DFT results

HCl-mediated Ti–O bond scission in the TiO₂ model cluster Ti(OH)₂F-OTi(OH)₃ in water (3 extra explicit H2O, [etchant] = 1 M (pre-associated), not the lowest path found, metal first coordinates the incoming group) was studied in r2SCAN-D4/SMD//B3LYP-D4 (remark: this method missed its lab check; the metal has fewer neighbors than in many solids, so may react far more easily than its film; the metal may hold too few waters; ωB97M-V's barriers on metals are below measured ones; forms with a further bridge, which can be much lower, were left out), where its ΔG‡ at 25 °C (maximum rise in G from the reactants or any prior minimum) equals 53.7 kJ/mol.
Within r²SCAN, an In atom (bonded to 6 O; 3.64 Å from the defect) at interstitial H (charge +1; as a hydroxyl; nearest metals In at 2.6 Å, Ga at 2.6 Å, In at 2.7 Å, In at 3.1 Å and In at 3.2 Å) in amorphous In-Ga-Zn oxide (In:Ga:Zn = 2:1:3) (remark: not checked against measurements; a learned potential made the glass; includes a lasting rearrangement of the glass; without the cell's charged background, about 0.2 eV higher per unit of positive charge; with the core hole its sign may differ) is found to have an initial-state In 1s core-level shift (CLS) from the mean In binding energy in the defect-free film of -0.35 eV and a defect-induced initial-state shift in the In 1s binding energy of the same atom of -0.01 eV.
Substitutional Te on the C site at the (111) intrinsic stacking fault in C (#227) (charge state 0) was studied in HSE06 on r2SCAN geometries (VASP) (remark: not checked against measurements; a lower structure may be missing), where its segregation energy at the site closest to the fault plane (negative = bound) equals -1.113 eV.
Within HISS, interstitial O near the interface of Al2O3 on 4H-SiC(0001) (0.4 Å into the amorphous Al2O3 from interface 2, the C face, (000-1), of 4H-SiC against Al2O3, bonded to 3 Si at charge +2, bonded to 2 Al + 1 C at charge -2) (remark: one site in one model; a metastable level in HSE06; includes a wider rearrangement of the stack; the defect moves or rebonds away from this site; the same calculation in HSE06 missed its lab check) is found to have a position of the 0/-2 charge transition level relative to the valence-band maximum of 4H-SiC of 1.08 eV.
Within r2SCAN+rVV10, Pd4/Pt(111) (lowest total energy among the structures sampled, no cluster-surface reaction) (remark: this method missed its lab check; the program warned about an electronic state) is found to have a −E_form per atom of the adsorbed cluster, relative to isolated adatoms (positive = stable) of 0.19 eV, a reaction energy for cluster(N) → cluster(N−1) + isolated adatom, all adsorbed of 0.31 eV, a cohesive energy per atom of the adsorbed cluster, including its bonding to the surface, vs. free atoms (positive = bound) of 3.97 eV and an energy cost of dividing into two surface-bound clusters with 2 and 2 atoms of 0.48 eV.
Within r2SCAN on rescaled PBEsol geometries, a suspended (0001)-oriented film, 1.19 nm in thickness, of Co (#194) (6 atomic layers thick, top surface covered by an ordered chlorine overlayer at 9.6 atoms nm⁻², T = 300 K, current ∥ [11-20]) (remark: not checked against measurements; the adsorbed atoms are so close that they probably repel and overlap) is found to have a ballistic-limit G/W (chemical potential shift Δμ = -0.2 eV) of 12.9 G₀/nm, a ballistic-limit G/W (chemical potential shift Δμ = -0.1 eV) of 12.8 G₀/nm, a ballistic-limit G/W (chemical potential shift Δμ = +0.1 eV) of 14.3 G₀/nm and a ballistic-limit G/W (chemical potential shift Δμ = +0.2 eV) of 14.4 G₀/nm.
Within r²SCAN, a Mo substitutional on Al in RhAl (#221) (remark: not checked against measurements) is found to have a defect formation energy of dissolved Mo, chemical potentials fixed by bulk Mo and bulk Al of 3.67 eV.
Within rev-vdW-DF2, AbC/BcA-stacked ZrSSe over SnS₂ (S, Zr and Se planes from the bottom up) (site letters run upward, cations lowercase and anions uppercase, layers constrained to equal in-plane lattice constants) (remark: not checked against measurements) is found to have an electrostatic potential difference (vacuum above minus vacuum below) of 58.4 mV, an interlayer shear phonon frequency with the layers treated as rigid of 13.6 cm⁻¹ and a layer-breathing phonon frequency with the layers treated as rigid of 33.5 cm⁻¹.
Within HSE06, a silicon vacancy (V_Si) in the vicinity of the Si(001)-Al₂O₃ interface (4.6 Å into the Si from interface 2, the lower (001) face of Si against Al2O3, at a site bonded to 4 Si) (remark: one site in one model; a nearby site is lower; a lower state of another sort isn't counted; this method missed its lab check; includes rebonding) is found to have an optical (vertical) transition level ε_opt(0→-1) above the valence band edge of Si of 1.10 eV, a relaxation energy after the vertical transition from charge 0 to -1 of 0.31 eV, an optical (vertical) transition level ε_opt(-1→0) above the valence band edge of Si of 0.48 eV, a relaxation energy after the vertical transition from charge -1 to 0 of 0.31 eV and a ΔQ between the relaxed geometries of charge states 0 and -1 of 4.8 amu^½ Å.
One H2O molecule in amorphous GeS2 (at one cell's bottleneck, centred 2.97 Å from the nearest atom of the undisturbed glass, closest contact H to S 2.76 Å) was studied in transition-state theory on r2SCAN+rVV10 (remark: not checked against measurements; a learned potential made the glass; may hold only below about 10^3 Pa; what the saddle joins is unconfirmed; the top is approximate, as no saddle converged; uncertain by an order of magnitude or more; a real film may be far more permeable), where its log10(P in mol/m/s/Pa) for the given cell, dilute-gas regime, 25 °C equals -11.6.
Within r2SCAN+rVV10, V/Cu(110) (single adatom) (remark: this method missed its lab check on metal adatoms; the adatom is metastable, as it's lower once it enters or rearranges the surface) is found to have an Ead, free-atom reference (negative for exothermic adsorption) of -3.486 eV.
Within ωB97M-V/C-PCM//B3LYP-D4, the aqueous cleavage of the Si-O bond of Si(OSiH3)2(OH)-OSiH3 (a cluster model of SiO2) by NH2O⁻ (3 further explicit waters, etchant at 1 mol/L, an alternative to the lowest path found, associative path) (remark: this method missed its lab check) is found to have a ΔG‡ at 25 °C (maximum rise in G from the reactants or any prior minimum) of 89.1 kJ/mol.